{"formula": "Ni2RuIrAl4", "sg": "R-3m", "case": "193Ir Mössbauer spectrum", "xc": "r2SCAN", "QS(Ir) [mm/s]": 0.43, "zz component of the Ir electric-field-gradient tensor in its principal axis system [×10²¹ V/m²]": 2.76, "EFG asymmetry parameter η at the Ir site": 0.00}
{"formula": "VPd2Au2", "sg": "I4/mmm", "case": "197Au Mössbauer spectroscopy", "xc": "r2SCAN", "QS(Au) [mm/s]": 0.28, "zz component of the Au electric-field-gradient tensor in its principal axis system [×10²¹ V/m²]": 2.58, "EFG asymmetry parameter η at the Au site": 0.20}
{"formula": "SrAuZn2Sn", "sg": "I4mm", "case": "197Au Mössbauer spectroscopy", "xc": "r2SCAN", "QS(Au) [mm/s]": -0.40, "zz component of the Au electric-field-gradient tensor in its principal axis system [×10²¹ V/m²]": -3.78, "EFG asymmetry parameter η at the Au site": 0.00}
{"formula": "Zr3Ir2Si3", "sg": "Cmcm", "case": "193Ir Mössbauer spectroscopy", "xc": "r2SCAN", "QS(Ir) [mm/s]": 1.14, "zz component of the Ir electric-field-gradient tensor in its principal axis system [×10²¹ V/m²]": 6.44, "EFG asymmetry parameter η at the Ir site": 0.97}
{"formula": "Rb4IrO4", "sg": "C2/m", "case": "193Ir Mössbauer spectroscopy", "xc": "r2SCAN", "QS(Ir) [mm/s]": 8.35, "zz component of the Ir electric-field-gradient tensor in its principal axis system [×10²¹ V/m²]": 54.1, "EFG asymmetry parameter η at the Ir site": 0.01}
{"formula": "Cs4CuAuAs2", "sg": "C2/m", "case": "197Au Mössbauer spectroscopy", "xc": "r²SCAN+rVV10", "QS(Au) [mm/s]": -5.79, "zz component of the Au electric-field-gradient tensor in its principal axis system [×10²¹ V/m²]": -54.6, "EFG asymmetry parameter η at the Au site": 0.07}
{"formula": "La2IrSn", "sg": "P2_1/m", "case": "193Ir Mössbauer spectroscopy", "xc": "r2SCAN", "QS(Ir) [mm/s]": -6.00, "zz component of the Ir electric-field-gradient tensor in its principal axis system [×10²¹ V/m²]": -35.8, "EFG asymmetry parameter η at the Ir site": 0.73}
{"formula": "CoNi2IrAl4", "sg": "R-3m", "case": "193Ir Mössbauer spectrum", "xc": "r2SCAN", "QS(Ir) [mm/s]": 0.23, "zz component of the Ir electric-field-gradient tensor in its principal axis system [×10²¹ V/m²]": 1.49, "EFG asymmetry parameter η at the Ir site": 0.00}
{"formula": "BaAuGa", "sg": "P63/mmc", "case": "197Au Mössbauer spectrum", "xc": "r2SCAN", "QS(Au) [mm/s]": 3.48, "zz component of the Au electric-field-gradient tensor in its principal axis system [×10²¹ V/m²]": 32.8, "EFG asymmetry parameter η at the Au site": 0.06}
{"formula": "Zr4AuZn3", "sg": "Pmm2", "case": "197Au Mössbauer spectroscopy", "xc": "r2SCAN", "QS(Au) [mm/s]": 3.91, "zz component of the Au electric-field-gradient tensor in its principal axis system [×10²¹ V/m²]": 36.6, "EFG asymmetry parameter η at the Au site": 0.21}
{"formula": "Sc4IrZn3", "sg": "P4/mmm", "case": "193Ir Mössbauer spectrum", "xc": "r2SCAN", "QS(Ir) [mm/s]": -0.22}
{"formula": "Ca2PaIr2", "sg": "C2/c", "case": "193Ir Mössbauer spectroscopy", "xc": "r2SCAN", "QS(Ir) [mm/s]": 3.25, "zz component of the Ir electric-field-gradient tensor in its principal axis system [×10²¹ V/m²]": 18.8, "EFG asymmetry parameter η at the Ir site": 0.87}
{"formula": "Sc4AuS2", "sg": "Cmcm", "case": "197Au Mössbauer spectroscopy", "xc": "r2SCAN", "QS(Au) [mm/s]": -2.48, "zz component of the Au electric-field-gradient tensor in its principal axis system [×10²¹ V/m²]": -21.0, "EFG asymmetry parameter η at the Au site": 0.85}
{"formula": "Zr3NiIr2Ga3", "sg": "P-62m", "case": "193Ir Mössbauer spectrum", "xc": "r2SCAN", "QS(Ir) [mm/s]": 6.67, "zz component of the Ir electric-field-gradient tensor in its principal axis system [×10²¹ V/m²]": 43.2, "EFG asymmetry parameter η at the Ir site": 0.00}
{"formula": "MgPd5Au2", "sg": "I4/mmm", "case": "197Au Mössbauer spectroscopy", "xc": "r2SCAN", "QS(Au) [mm/s]": 1.42, "zz component of the Au electric-field-gradient tensor in its principal axis system [×10²¹ V/m²]": 13.2, "EFG asymmetry parameter η at the Au site": 0.29}
{"formula": "Y2IrAu3Al4", "sg": "P-4m2", "case": "193Ir Mössbauer spectroscopy", "xc": "r2SCAN", "QS(Ir) [mm/s]": -2.47, "zz component of the Ir electric-field-gradient tensor in its principal axis system [×10²¹ V/m²]": -16.0, "EFG asymmetry parameter η at the Ir site": 0.00}
{"formula": "Mg2Au2Sn", "sg": "P4/mbm", "case": "197Au Mössbauer spectrum", "xc": "r2SCAN", "QS(Au) [mm/s]": -1.07, "zz component of the Au electric-field-gradient tensor in its principal axis system [×10²¹ V/m²]": -8.99, "EFG asymmetry parameter η at the Au site": 0.86}
{"formula": "SrAuIn", "sg": "P-6m2", "case": "197Au Mössbauer spectroscopy", "xc": "r2SCAN", "QS(Au) [mm/s]": 3.84, "zz component of the Au electric-field-gradient tensor in its principal axis system [×10²¹ V/m²]": 36.2, "EFG asymmetry parameter η at the Au site": 0.00}
{"formula": "LaAu2As2", "sg": "I4/mmm", "case": "197Au Mössbauer spectrum", "xc": "r2SCAN", "QS(Au) [mm/s]": 0.49, "zz component of the Au electric-field-gradient tensor in its principal axis system [×10²¹ V/m²]": 4.59, "EFG asymmetry parameter η at the Au site": 0.00}
{"formula": "Ti5NbIr2", "sg": "P-4m2", "case": "193Ir Mössbauer spectroscopy", "xc": "r2SCAN", "QS(Ir) [mm/s]": -0.67, "zz component of the Ir electric-field-gradient tensor in its principal axis system [×10²¹ V/m²]": -4.36, "EFG asymmetry parameter η at the Ir site": 0.02}
{"formula": "MnRhIrAl", "sg": "F-43m", "case": "193Ir Mössbauer spectroscopy", "xc": "r2SCAN", "QS(Ir) [mm/s]": 0.20, "zz component of the Ir electric-field-gradient tensor in its principal axis system [×10²¹ V/m²]": 1.30, "EFG asymmetry parameter η at the Ir site": 0.00}
{"formula": "Rb2IrBr2Cl4", "sg": "I4/mmm", "case": "193Ir Mössbauer spectroscopy", "xc": "r²SCAN+rVV10", "QS(Ir) [mm/s]": 2.63, "zz component of the Ir electric-field-gradient tensor in its principal axis system [×10²¹ V/m²]": 17.1, "EFG asymmetry parameter η at the Ir site": 0.00}
{"formula": "TiIrSn", "sg": "Pnma", "case": "193Ir Mössbauer spectrum", "xc": "r2SCAN", "QS(Ir) [mm/s]": 1.77, "zz component of the Ir electric-field-gradient tensor in its principal axis system [×10²¹ V/m²]": 10.1, "EFG asymmetry parameter η at the Ir site": 0.93}
{"formula": "La2Rh3IrGa4", "sg": "P-4m2", "case": "193Ir Mössbauer spectrum", "xc": "r2SCAN", "QS(Ir) [mm/s]": 4.04, "zz component of the Ir electric-field-gradient tensor in its principal axis system [×10²¹ V/m²]": 26.2, "EFG asymmetry parameter η at the Ir site": 0.00}
{"formula": "La2CdIrO6", "sg": "P21/c", "case": "193Ir Mössbauer spectrum", "xc": "r2SCAN", "QS(Ir) [mm/s]": -4.68, "zz component of the Ir electric-field-gradient tensor in its principal axis system [×10²¹ V/m²]": -30.3, "EFG asymmetry parameter η at the Ir site": 0.13}
{"formula": "SmIr3B2", "sg": "P6/mmm", "case": "193Ir Mössbauer spectroscopy", "xc": "r2SCAN", "QS(Ir) [mm/s]": 2.32, "zz component of the Ir electric-field-gradient tensor in its principal axis system [×10²¹ V/m²]": 14.5, "EFG asymmetry parameter η at the Ir site": 0.47}
{"formula": "Fe3Pd12Au", "sg": "P4/mmm", "case": "197Au Mössbauer spectroscopy", "xc": "r2SCAN", "QS(Au) [mm/s]": 0.33, "zz component of the Au electric-field-gradient tensor in its principal axis system [×10²¹ V/m²]": 3.10, "EFG asymmetry parameter η at the Au site": 0.00}
{"formula": "SrNiAuP", "sg": "P4/nmm", "case": "197Au Mössbauer spectroscopy", "xc": "r2SCAN", "QS(Au) [mm/s]": 4.06, "zz component of the Au electric-field-gradient tensor in its principal axis system [×10²¹ V/m²]": 38.3, "EFG asymmetry parameter η at the Au site": 0.00}
{"formula": "ordered Cs3AuBr1.5Cl0.5", "sg": "C2/m", "case": "197Au Mössbauer spectroscopy", "xc": "r²SCAN+rVV10", "QS(Au) [mm/s]": 0.03, "zz component of the Au electric-field-gradient tensor in its principal axis system [×10²¹ V/m²]": 0.31, "EFG asymmetry parameter η at the Au site": 0.22}
{"formula": "ZrRu2IrB", "sg": "P4/mmm", "case": "193Ir Mössbauer spectrum", "xc": "r2SCAN", "QS(Ir) [mm/s]": -2.65, "zz component of the Ir electric-field-gradient tensor in its principal axis system [×10²¹ V/m²]": -17.2, "EFG asymmetry parameter η at the Ir site": 0.00}
{"formula": "YIrSbO", "sg": "P4/nmm", "case": "193Ir Mössbauer spectroscopy", "xc": "r2SCAN", "QS(Ir) [mm/s]": 1.89, "zz component of the Ir electric-field-gradient tensor in its principal axis system [×10²¹ V/m²]": 12.2, "EFG asymmetry parameter η at the Ir site": 0.00}
{"formula": "IrPd3Pt12", "sg": "P4/mmm", "case": "193Ir Mössbauer spectrum", "xc": "r2SCAN", "QS(Ir) [mm/s]": 0.34, "zz component of the Ir electric-field-gradient tensor in its principal axis system [×10²¹ V/m²]": 2.21, "EFG asymmetry parameter η at the Ir site": 0.00}